- BaZn2Al5 in Immm: WC density of states within about 0.4 eV of the Fermi level 0.310 states/eV per atom
- WPt5Zn4 in P4/mmm, (110) slab, 3.9-Å-thick slab: HSE06 hybrid DFT (remark: doubtful: it includes the strain energy of another functional's geometry) surface energy 1.9 J/m2
- CaCo3B2 in P6/mmm, Lu substituting for Ca, 1 in 6: r2SCAN meta-GGA substitution energy -1.1 eV
- θ-Al2Cu in I4/mcm, Na substituting for Al, 25% Na: WC density of states within about 0.4 eV of the Fermi level 0.326 states/eV per atom
- TaPd5Al in P4/mmm, neutral palladium-on-tantalum antisite defect (Pd_Ta), 28-atom supercell, elemental reference states: DFT (PBEsol) defect formation energy 1.5 eV
- Pt3AgCu4 in Pmm2: DFT (PBEsol) transverse speed of sound in a polycrystal 1.941 km/s, elastic Debye temperature 273.7 K
- AgF3 in Im-3, substitutional oxygen impurity at the fluorine site (O_F), 1 out of 24: HSE06 hybrid DFT (remark: doubtful: it includes the strain energy of another functional's geometry) substitution energy 3.4 eV
- Ba2Rh3PdSb4 in C222, substitutional germanium impurity at the antimony site (Ge_Sb) (site 2 of 3), 1 out of 12: r2SCAN meta-GGA density of states within about 0.4 eV of the Fermi level 0.618 states/eV per atom
- CaAl2Te4 in I422, (100) slab, 8.0-Å-thick slab: r2SCAN meta-GGA surface energy 0.1 J/m2
- RhPdIn2 in P4/mmm, Sn substituting for In, 1 in 16: DFT (PBEsol) density of states within about 0.4 eV of the Fermi level 0.470 states/eV per atom
- Rh6CuAl5 in C2/m, neutral Rh-on-Al antisite (site 1 of 3), 36-atom cell, from the pure elements: MACE-MPA-0 (machine-learned potential) defect formation energy 3.2 eV
- MnV2Co6Ge3 in Immm: r2SCAN meta-GGA energy of formation -0.3 eV/atom
- Gd2Mo3O12 in P-421m, Ta substituting for Mo (site 1 of 2), 1 in 6: B3PW91 calculated widest gap near the Fermi level 4.328 eV, calculated gap between filled and empty levels 0.000 eV, net spin moment of the cell 27 μB, largest spin moment on one atom 6.835 μB
- 1T-ZrTe2 in P-3m1: DFT-LDA density of states within about 0.4 eV of the Fermi level 0.339 states/eV per atom
- Na in Im-3m, (111) slab, 9.6-Å-thick slab: EAM (force field) surface energy 0.2 J/m2; vs experiment: Na (bcc, Im-3m): mean surface energy = 0.273 J/m² (polycrystal, ultrasonic measurement)
- LiHoSe2 in R-3m: PET-OMat-S+D3(BJ) (machine-learned potential) volume 22 Å³/atom
- auricupride (AuCu3), substitutional bismuth impurity at the gold site (Bi_Au), 1 out of 8: HISS density of states within about 0.4 eV of the Fermi level 0.210 states/eV per atom
- TiTa in Cmmm: HSE12 density of states within about 0.2 eV of the Fermi level 0.944 states/eV per atom
- GeS, neutral germanium-site vacancy (V_Ge) in a sheet, 32-atom supercell: DFT (PBEsol) (remark: doubtful) electron affinity 6.1 eV
- LaAuZnAs2 in P3m1, substitutional indium impurity at the zinc site (In_Zn), 1 out of 9: r²SCAN+D3(BJ)-ATM+SOC (remark: doubtful) density of states within about 0.4 eV of the Fermi level 0.182 states/eV per atom
- Ru2Co in P-3m1: DFT (PBEsol) energy of formation 0.2 eV/atom
- Au3SnSb2 in I4/mmm, (100) slab, 6.0-Å-thick slab: DFT (PBEsol) work function 4.6 eV
- Sc3Au3Zn2Sn in Amm2: AM05 density of states within about 0.4 eV of the Fermi level 0.489 states/eV per atom
- LaAg4Sn in F-43m: r2SCAN meta-GGA lattice constant a 8.026 Å